Calculated properties

Task: estimate the HSE12 result for Sr2CdO3 (I4/mmm).
Answer: calculated band gap Eg 3.16 eV

Q: What does PBEsol+DMFT give for Ti4Co3IrAs4 (P-43m)?
A: The calculated band gap Eg is 0.83 eV.

Task: estimate the r2SCAN result for Ba₃NiO₄ (R3̄c) (+1% biaxial strain in the (0001) plane, other dimensions held).
Answer: calculated band gap Eg 1.03 eV

Q: What does DD-PBE0 give for β-acetonitrile (C₂H₃N)?
A: The calculated band gap Eg is 10.80 eV.

Q: What does GW (G₀W₀@r2SCAN) give for Sr₄N₂HCl (R3̄m)?
A: The calculated band gap Eg is 2.94 eV.

Q: What does HSE06 give for Cu₂MgGeSe₄ (I4̄)?
A: The calculated band gap Eg is 1.42 eV.

Task: estimate the r2SCAN result for MoRu₂ (C2/m) (+3% uniaxial strain along [100], other dimensions held).
Answer: calculated band gap Eg 0.00 eV

Task: estimate the HSE06 result for TiV₅W₂ (I4/mmm).
Answer: calculated band gap Eg 0.00 eV